Simulation summary

Task: estimate the r2SCAN result for a (010)-oriented surface of alpha-lithium iridate (t_film = 4.2 Å).
Answer: average nearest-neighbor distance ⟨dNN⟩ 1.897 angstrom, vertical distance between the film's topmost and bottommost nuclei 2.854 angstrom and separation of the closest pair of atoms 1.859 angstrom

Q: What does HSE06 give for Pb2Si4CGe5 (space group R3, #146)?
A: The density of electronic states g(E) within roughly 0.4 eV on either side of the Fermi level is 0.229 states/eV per atom.

Task: estimate the BEEF-vdW result for an O_N center (site 2 of 2) in B5N4P (space group Imm2, #44) (on 1 of 20 sublattice sites) (remark: doubtful: it includes the strain energy of another functional's geometry).
Answer: energy of substitution 1.23 eV

Task: estimate the LDA result for a (101)-oriented surface of Y8Al (space group I4/mmm, #139) (t_film = 8.7 Å) (remark: doubtful: it includes the strain energy of another functional's geometry).
Answer: surface formation energy 1.22 J/m²

Task: estimate the HSE06 result for a (010)-oriented surface of Fe2Pt2Pd5 (space group C2/m, #12) (t_film = 5.7 Å) (remark: doubtful: the cells may be in different spin or electronic states, so their differences needn't come from the stated change).
Answer: magnetic moment per atom 1.05 μB/atom

Task: estimate the HSE06 result for CoAl3 (space group P-3m1, #164).
Answer: magnetic moment per atom 0.27 μB/atom

Q: What does PBEsol give for a (010)-oriented surface of ScAuSnS2Se (space group Cmcm, #63) (t_film = 21.0 Å)?
A: The surface formation energy is 0.32 J/m².

Task: estimate the PBEsol result for a v_Ga× center (site 2 of 3) in Ga3Al3N5As (space group P3m1, #156) (48-atom supercell, referenced to the pure elements).
Answer: formation energy E_f 2.10 eV